With BEEF-vdW, we obtain for the V_Pd^0 defect in ScTiPd2 in P4/mmm, tetragonal (32 atoms per supercell, pure elements as reference) (remark: doubtful: it includes the strain energy of another functional's geometry) a defect formation enthalpy ΔHf of 2.05 eV. Calculations on the Mg_Sb defect in BaAgSbSe3 in P21/m, monoclinic (1 in every 4 substituted) with r2SCAN yield an a-axis lattice constant of 8.662 angstrom, a unit cell dimension b of 4.247 angstrom, a cell parameter along the c axis of 9.546 angstrom, an average bond length at the dopant site (6 nearest neighbors) of 2.812 angstrom and a relative change in volume per atom of -0.697 %. Calculations on the Ni_In^0 defect in ordered TiPdNiIn0.5Al0.5 in P-4m2, tetragonal (32 atoms per supercell, pure elements as reference) with PET-OMat-S (machine-learned potential) yield a defect formation enthalpy ΔHf of 0.71 eV. Calculations on the Ru_Co defect (13-fold site) in Ti5Co4Pd in P4/mmm, tetragonal (1 in every 16 substituted) with r2SCAN (remark: doubtful) yield a substitution energy of -0.74 eV. With HSE06, we obtain for the Ca_Sc defect in Sr2ScBiO6 in P21/c, monoclinic (1 in every 4 substituted) a calculated maximum gap around the Fermi energy of 3.509 eV, a calculated energy separation between the highest filled and lowest empty states of 0.000 eV, a total spin moment ms of the cell of 1 Bohr magnetons and a largest atomic spin magnetic moment of 0.094 Bohr magnetons. Calculations on C substituting for Si (next to 3 Ge and 1 Si) in Ge2Si in P-3m1 (1 in 12) with GFN1-xTB (tight binding) yield a calculated energy separation between the highest filled and lowest empty states of 0.000 eV. Calculations on the V_Te^0 defect in CdZn2STe2 in C222, orthorhombic (24-atom host supercell) with HSE06 yield a calculated maximum gap around the Fermi energy of 0.944 eV and a calculated energy separation between the highest filled and lowest empty states of 0.944 eV. With HSE06, we obtain for Ga6N3PAs2 in P31m, trigonal (remark: doubtful: it includes the strain energy of another functional's geometry) an E_form of -0.17 eV atom⁻¹. Calculations on ordered Al0.75Ga0.25Te0.5Se0.5 in Cm, monoclinic with r²SCAN+D3(BJ) (remark: doubtful) yield a conduction-band effective mass of 0.40 mₑ. With WC, we obtain for Sc3MnN in R-3c (remark: doubtful: it includes the strain energy of another functional's geometry) an E_form of -0.82 eV atom⁻¹. With SCAN+rVV10, we obtain for the (11-20) surface of GaAlAs2 in P-3m1 (9.4 Å film) (remark: doubtful: the cell's symmetry or starting geometry may have kept it from a lower structure) an electronic density of states near the Fermi level (within about 0.2 eV) of 0.345 states/eV per atom. Calculations on FeCoPt in I4mm with PBEsol yield a magnetic moment of 1.56 μB per atom. Calculations on the (10-10) surface of ZrCuAl in P-62m (5.7 Å film) with r2SCAN yield an electronic density of states near the Fermi level (within about 0.2 eV) of 1.042 states/eV per atom. With r²SCAN+SOC, we obtain for the (11-20) facet of ordered Ba0.5Sr0.5ZnSi0.5Sn0.5 in P3m1, trigonal (d_slab = 8.9 Å) (remark: doubtful: it includes the strain energy of another functional's geometry) a surface energy per unit area of 0.79 J m⁻². Calculations on the Ir_Ge defect in L12 Fe3Ge (1 in every 8 substituted) with PBEsol yield an electronic density of states near the Fermi level (within about 0.4 eV) of 0.930 states/eV per atom, a spin polarization near EF of -27.93 %, a total spin moment ms of the cell of 51.16 Bohr magnetons and a largest atomic spin magnetic moment of 2.228 Bohr magnetons. With r2SCAN, we obtain for the P_As defect in Sc5Co2As in Fmmm, orthorhombic (1 in every 4 substituted) an electronic density of states near the Fermi level (within about 0.4 eV) of 0.950 states/eV per atom. Calculations on SnPbHgO2Cl2 in Cm with PBEsol yield a conduction-band effective mass of 0.50 mₑ. With r²SCAN-L, we obtain for BaGa in P63/mmc, hexagonal an electronic density of states near the Fermi level (within about 0.4 eV) of 0.923 states/eV per atom. Calculations on the (11-20) facet of La3Bi2S in P-3m1, trigonal (d_slab = 4.5 Å) with HISS yield an electronic density of states near the Fermi level (within about 0.2 eV) of 0.383 states/eV per atom. Calculations on the V_Zn^0 defect in TiNi9Zn2 in P4/mmm, tetragonal (48-atom host supercell) with r2SCAN yield an average outward displacement of the defect's nearest neighbors of -0.050 angstrom and a largest displacement magnitude among host-lattice atoms of 0.061 angstrom. Calculations on MgTaZnSn in P-1, triclinic with PET-MAD-S 1.6 (machine-learned potential) yield an arithmetic mean of the Voigt and Reuss shear moduli of 44.82 GPa, a modulus of elasticity (Hill average) of 117.3 GPa, a Poisson's ratio (Voigt–Reuss–Hill average) of 0.308, a polycrystalline longitudinal elastic wave velocity vl of 4.264 km s⁻¹, a polycrystalline transverse sound velocity of 2.245 km s⁻¹ and a θD from the mean sound velocity of 284.2 K. Calculations on the (100) facet of BeCdSe2 in Pmn21, orthorhombic (d_slab = 9.7 Å) with HSE06 yield an ionisation energy of 6.39 eV. Calculations on the (010) facet of barium azide in P21/m, monoclinic (d_slab = 6.5 Å) with PET-OMAD-S (machine-learned potential) yield a surface energy per unit area of 0.32 J m⁻². With SevenNet-l3i5 (machine-learned potential), we obtain for PdNi2Zn3 in P4/mmm, tetragonal a lowest zone-center optical phonon frequency (negative if imaginary) of 86.87 cm^-1.